Computed values

interstitial H near the interface of monoclinic ZrO2(001) on amorphous SiO2, 0.9 Å into the amorphous SiO2 from interface 1, bonded to 1 O at charge +1, bonded to 1 Si at charge -1 by r²SCAN (remark: one site in one model; shallow levels aren't counted; includes a wider rearrangement of the stack; its depth differs with its charge) => stable charge with the Fermi level at the VBM of monoclinic ZrO2 1 e, stable charge with the Fermi level at the CBM of monoclinic ZrO2 -1 e